La₂Au₃AgAl₄ (space group P-4m2), neutral Au vacancy defect (v(Au)) (5-fold site), 30-atom cell by DFT-r2SCAN -> density of states within about 0.4 eV of the Fermi level 0.538 states/eV per atom
Zr2TiGa2 (space group C2/m), Ta substituting for Ti, 1 in 7 by N12 -> density of states within about 0.4 eV of the Fermi level 0.965 states/eV per atom
Ti₆CuAl₅ (space group Cmmm) by DFT-r2SCAN -> density of states within about 0.4 eV of the Fermi level 0.850 states/eV per atom
Mg3CdPt6Si2 (space group R3m) by DFT-PBEsol (remark: doubtful: the average over energy may be far from the value at the Fermi level itself, and can even change the other way) -> density of states within about 0.4 eV of the Fermi level 0.262 states/eV per atom
A15 Cr₃Ge, Mg dopant on a Ge site (Mg(Ge)), 1 in 8 by DFT (LDA) -> density of states within about 0.4 eV of the Fermi level 0.713 states/eV per atom
LaScP (space group I4/mmm), Zr dopant on a Sc site (Zr(Sc)), 25% Zr by LDA+SOC -> density of states within about 0.4 eV of the Fermi level 1.218 states/eV per atom
Mg₂Pt (space group I4/mcm), Mn dopant on a Mg site (Mn(Mg)), 1 in 16 by DFT-HSE06 -> density of states within about 0.4 eV of the Fermi level 0.263 states/eV per atom, spin polarisation near the Fermi level -3.87 %, net spin moment of the cell 4.696 μB, largest spin moment on one atom 4.523 μB
BaCa₂Mg (space group P4/mmm), Zn dopant on a Mg site (Zn(Mg)), 1 in 8 by r²SCAN+D3(BJ)-ATM+SOC -> density of states within about 0.4 eV of the Fermi level 1.129 states/eV per atom